Simulation summary

Ag₃Ba₂Bi₄Y [P4̄m2] by r²SCAN+rVV10 -> Drude plasma frequency 3.41 eV, root-mean-square Fermi velocity 5.36 ×10⁵ m/s, ρ0 × λ 31.7 ×10⁻¹⁶ Ω m², minimum plasma frequency 1.14 eV, plasma frequency along the direction where it is highest 4.09 eV, resistivity–mean free path product along the best axis 23.9 ×10⁻¹⁶ Ω m²
C₁₇H₁₆N₂ [I4₁] by r²SCAN+rVV10 shifted to the HSE06 gap -> direct-transition absorption onset at α = 1 × 10⁴ cm⁻¹ 4.25 eV, calculated absorption onset energy minus bandgap 0.00 eV, direct-transition absorption onset at α = 10 × 10⁴ cm⁻¹ 4.29 eV, linear absorption coefficient (direct transitions, 589 nm) 0.00 per μm, η_max of an ideal 0.5 μm thick solar cell (direct transitions only) 0.0 %
Co₈V₅ [R3̄m] by r2SCAN -> avg. Bader vol. (V) 11.2 Å³, avg. Bader vol. (Co) 12.4 Å³
BeTe₂Zn [Pmn2₁] by r²SCAN+rVV10 shifted to the HSE06 gap -> RI at 589 nm (along a) 2.83, nb(589 nm) 2.87, refractive index at 589 nm for light polarized along c 2.85
Ir2ZrGe [Cmcm] by r2SCAN -> interband ε2 at 3 eV 17, interband ε2 at 5 eV 10
Ca₃In₂Mg [Cmmm] by r2SCAN -> Drude plasma frequency 5.27 eV, root-mean-square Fermi velocity 7.63 ×10⁵ m/s, ρ0 × λ 13.9 ×10⁻¹⁶ Ω m², minimum plasma frequency 5.24 eV, plasma frequency along the direction where it is highest 5.35 eV, resistivity–mean free path product along the best axis 13.6 ×10⁻¹⁶ Ω m²
SbAs [P213] by r²SCAN+rVV10 -> energy offset between the first and second valence bands 0.77 eV
SrLa3Mg4 [Pmmm] by r2SCAN -> shear elastic modulus 18.9 GPa, Young modulus 46.9 GPa, Poisson's ratio σ 0.24, ρ 3.81 g/cm3, bulk modulus under hydrostatic loading 30.4 GPa, AU 2.5
KAg2AsO4 [I-42m] by r2SCAN -> electron density-of-states effective mass 0.33 m₀, 300 K effective density of conduction-band states NC 4.8e+18 cm^-3, energy offset of the second conduction band from the first 4.53 eV, hole effective mass mh* 1.2 m₀, valence-band density-of-states effective mass 1.3 m₀, effective DOS Nv (T = 300 K) 3.6e+19 cm^-3
La3Pd2Ga3 [P-62m] by r2SCAN -> ε1 at 633 nm -9.0, imaginary part of the dielectric function at 633 nm 17
AgO₈S₂Te [C2/m] by r²SCAN+rVV10 -> ΔHf -1.08 eV atom⁻¹
Nb2Cr3Si [R-3m] by r2SCAN -> product of resistivity and electron mean free path along the least favourable axis 16.3 ×10⁻¹⁶ Ω m²
Ba2SnSbS5 [Cmc21] by r²SCAN+rVV10 -> nearest-neighbour Sb–S distance 2.44 Å, nearest-neighbour Sn–S distance 2.45 Å, nearest-neighbour Ba–S distance 3.12 Å
As₂Ba₅OPt [Cmc2₁] by HSE06 -> calculated min. direct gap 1.29 eV, calculated band gap with SOC 1.19 eV, calculated smallest same-k valence-to-conduction gap with SOC 1.21 eV
TiP-type zirconium monoarsenide [P6₃/mmc] by r2SCAN -> intensity reflection coefficient at 450 nm 38 %, intensity reflection coefficient at 550 nm 45 %, intensity reflection coefficient at 633 nm 53 %, intensity reflection coefficient at 650 nm 54 %
YCu8Ag3 [R3m] by r2SCAN -> product of resistivity and electron mean free path along the least favourable axis 18.7 ×10⁻¹⁶ Ω m²